Calculated properties

formula  symmetry  system  theory  density of states within about 0.2 eV of the Fermi level [states/eV per atom]  spin polarisation near the Fermi level [%]
MgCo5Ga4  P4/mmm  (110) surface, 8.1 Å film  HSE06  0.166  34.64